DFT results

When interstitial phosphorus (P_i) in rutile (titanium dioxide) is calculated with r2SCAN with HSE06 band edges (remark: further charges may be stable), the unpaired electron count at charge +5 is 0.00 and the unpaired electron count at charge +4 is 1. When the BaCuTaS4(11-2) surface (space group P21/m) (outermost layer CuS, subsurface BaS) is calculated with r2SCAN+rVV10, the mean in-plane tensile surface stress is 0.8 N/m. We ran r2SCAN with HSE06 band edges on an oxygen vacancy (VO) in Bi6SeO12 (space group R-3) (Wyckoff site 18f, x = 0.04, y = 0.16, z = 0.89, chemical potentials fixed by the decomposition phases) (remark: further charges may be stable) and found that its midgap formation energy is 0.11 eV. We ran r²SCAN on the SrAgTeF(100) surface (space group P4/nmm) (outermost layer SrAgTeF, subsurface SrAgTeF) and found that its occupied surface-state energy relative to the VBM is 0.67 eV and its mean in-plane tensile surface stress is -0.5 N/m. We ran r2SCAN with HSE06 band edges on interstitial H in Sr2B5O9(OH)·H2O (space group P1) and found that its transition level (+1/-1) above Ev is 4.01 eV and its transition level (+1/-1) below Ec is 2.94 eV. We ran r2SCAN+rVV10 on Na8UO6 (space group R-3) and found that its ΔHf is -2.0 eV atom⁻¹. We ran r2SCAN with HSE06 band edges on a mercury vacancy (VHg) in Cu6Hg3As4S12 (space group R3) and found that its acceptor level (0/-1) above Ev is 0.04 eV, its acceptor level (0/-1) below Ec is 1.21 eV, its double acceptor level (-1/-2) above Ev is 0.16 eV and its double acceptor level (-1/-2) below Ec is 1.09 eV. When a random alloy of Cr0.25Ru0.75O2 (space group P42/mnm) is calculated with r2SCAN+U, the mean atomic volume is 10 Å³ per atom. We ran r²SCAN on the SrCaPd2Sn4(100) surface (space group Amm2) (outermost layer half a layer of Sn, subsurface SrPd) and found that its work function Φ is 3.6 eV. We ran r²SCAN on the SrCu3Ru4O12(211) surface (space group Im-3) (outermost layer O, subsurface O) and found that its averaged surface energy E_surf is 1.53 J m-2 and its directionally averaged mean tensile surface stress f is 0.7 N/m. We ran r²SCAN on interstitial cobalt diffusion in polar orthorhombic hafnium oxide (triply positive) (remark: At the highest saddle the closed shell isn't the lowest electronic state; If the spin changes on the way, to 4 unpaired electrons, the barrier in r2SCAN could be as low as 2.86 eV; If the spin changes on the way, to 4 unpaired electrons, the barrier in HSE06 could be as low as 2.84 eV; If the spin changes on the way, to 2 unpaired electrons, the barrier in r2SCAN in the smaller cell could be as low as 3.11 eV) and found that its migration barrier height along [0 0 1] is 3.52 eV, its upper bound on the migration barrier in the (0 1 0) plane is 4.05 eV and its upper bound on the 3D migration barrier is 4.51 eV. When the Ba7CaIr2O12(10-11) surface (space group R32) (outermost layer Ba, subsurface O, from the bulk band edges) is calculated with r²SCAN (remark: The ionisation energy lies outside the usual range, so it may be wrong), the CBM depth below vacuum is 2.7 eV.